{"compound": "monoclinic ZrO2", "space_group": "P21/c", "system": "Cl on O's site next to a vacancy of O, charge -2, spin 1/2, on the O site with 4 Zr at a mean 2.21 Å and the O site with 3 Zr at a mean 2.09 Å, about C1 symmetry, nucleus: Zr with 6 O at 2.10 to 2.30 Å, with the most spin", "method": "r²SCAN on HSE06 geometries", "remark": "hardly checked against measurements for such a metal; much of the isotropic part may be the PAW potential's error; the isotropic part is numerically unsure by about 3 MHz; the orbital term is left out, and may be large; the isotropic part lacks core polarization; in a test radical the isotropic part was over 25% off the all-electron value", "isotropic hyperfine parameter a for zirconium-91 [MHz]": 21.1}